Calculated properties

Compound  Space group  Method  Remark  Formation energy per atom [eV per atom]
Bi2O9Si3  P63/m, #176  HSE06 hybrid DFT  doubtful: it includes the strain energy of another functional's geometry  -2.4
Cd3HgMgO5  Cm, #8  MACE-MPA-0 (machine-learned potential)  -  -1.3
Ga2PoSe4  I4/m, #87  DFT-LDA  -  -0.4
CdHg4S2Se3  Imm2, #44  HSE06 hybrid DFT  doubtful: it includes the strain energy of another functional's geometry  -0.4